- ilmenite cadmium metastannate (space group R-3): DFT (PBEsol) (remark: doubtful: it includes the strain energy of another functional's geometry) formation energy -1.55 eV per atom
- Al8Te2Se5S (space group Pm): PBE+D3(BJ) calculated smallest direct gap 0.993 eV
- NaAgHgO2 (space group I4mm): MACE-MPA-0 (machine-learned potential) elastic constant C44 13.99 GPa
- LaZn2AlAs (space group P4/nmm): DFT (PBE) formation energy -0.46 eV per atom
- zirconium diselenide, atomically thin sheet: hybrid DFT (HSE06) ionization potential 6.00 eV
- IrCoSi4 (space group R-3m), at 1.5 GPa: DFT (r2SCAN) volume 13.7 Å³ per atom
- MnBi2S4 (space group R-3m): vdW-DF2 mean electron effective mass 0.24 electron masses
- gold diantimonide (space group Fm-3m): r²SCAN+D3(BJ) calculated band gap 0.00 eV [experiment: AuSb2 (Pa-3): band gap = 0 eV (a metal, no gap)]
- Zn4TeSe3 (space group P-43m): DFT (PBE) hole mass (harmonic mean over directions) 0.200 m_e
- Ta3WO8 (space group P2/m): DFT (PBE) density of states within about 0.4 eV of the Fermi level 0.389 states/eV per atom
- HfGeTiO6 (space group P3m1): MACE-MPA-0 (machine-learned potential) lowest optical phonon at the zone centre (negative if imaginary) -29.32 cm⁻¹
- Cd3Mg4O7 (space group Imm2): DFT-LDA mean electron effective mass 0.23 electron masses
- Sc2GaAlO6 (space group R3), at 5 GPa: DFT (PBEsol) (remark: doubtful: the result may have an error that comes from the set-up or the analysis) mean electron effective mass 2.98 electron masses
- CuGeAlAs2 (space group Pmmm): SevenNet-l3i5 (machine-learned potential) formation energy 0.19 eV per atom
- BiSbSe2Te (space group P2/m): r²SCAN+D3(BJ) formation energy -0.28 eV per atom
- bismuth chloride (space group Pm-3m), -2% (001) biaxial strain: DFT-LDA calculated band gap 0.73 eV
- Ta5TiC6 (space group C2/m), +1.5% (001) biaxial strain: DFT (r2SCAN) volume 11.2 Å³ per atom
- GeInSbTe4, atomically thin sheet: DFT (PBE) mean distance to the nearest neighbour 2.954 Å, height between the outermost atoms 10.90 Å, lattice constant a 4.284 Å, mean distance from the In site to its 6 nearest neighbours 3.035 Å
- Mo2CSi (space group R-3m): DFT (PBE) volume 13.0 Å³ per atom
- Ca2SnPCl3 (space group P4/mmm): DFT (PBE) formation energy -1.56 eV per atom
- YBiIn2O6 (space group P-3m1): DFT (PBEsol) calculated band gap 1.28 eV
- Ba3Hf2SnO9 (space group P4/mmm): vdW-DF2 mean electron effective mass 0.38 electron masses
- Al2PAs (space group P3m1), -2.4% axial strain in the [0001] direction: DFT (PBEsol) energy relative to the unstrained cell 5.632 meV/atom, uniaxial stress, positive in tension -3.421 GPa
- spinel tin nitride (space group Fd-3m): GLLB-SC mean electron effective mass 0.10 electron masses